* SrZn2 [Cmmm]: r²SCAN (remark: doubtful: the cell's symmetry or starting geometry may have kept it from a lower structure) ρ_calc 4.834 g/cc, average nearest-neighbor distance ⟨dNN⟩ 2.853 Å, a 4.493 Å, unit-cell edge length b 7.820 Å, cell parameter along the c axis 4.270 Å, mean distance d_avg of the 4 nearest atoms from the Zn site 2.791 Å
* Sr2Au [I4/mcm]: PET-MAD-S 1.6 (machine-learned potential) E_form -0.5 eV atom⁻¹
* WSi2C3 [Imm2], -0.75% uniaxial strain along [001]: r²SCAN V/N 11 Å^3/atom
* LaAuZnGa₂ [I-4m2]: r²SCAN E_form -0.7 eV atom⁻¹
* TaWMoSi6 [Fmm2]: HSE calculated energy gap 0.0 eV
* Ca₂HfVN₄ [P2/m], cell parameters taken from Ca₂HfTaN₄: GGA-PBEsol (remark: doubtful: the cells may be in different spin or electronic states, so their differences needn't come from the stated change) electronic density of states near the Fermi level (within about 0.2 eV) 0.406 states/eV per atom
* ordered TaZr₀.₅Ti₀.₅Si [C2/m]: r2SCAN+rVV10 V/N 16 Å^3/atom
* RbHS [P21/m]: GGA-PBEsol lowest optical-branch frequency at the BZ center (negative for an imaginary mode) 29.82 cm^-1, one-third of the trace of the high-frequency dielectric tensor 2.915, isotropically averaged refractive index n(λ → ∞) 1.707
* YHfZr₂ [Cmmm]: WC electronic density of states near the Fermi level (within about 0.2 eV) 1.448 states/eV per atom, average band velocity magnitude at EF 3.939 10⁵ m/s
* BaRhIrSn2 [I-4m2]: SG4 bulk modulus B 80 GPa
* barium telluride [P6₃/mmc]: WC calculated min. direct gap 1.616 eV
* Pb₆HgS₆Se [R3m]: GGA-PBEsol calculated energy gap 0.6 eV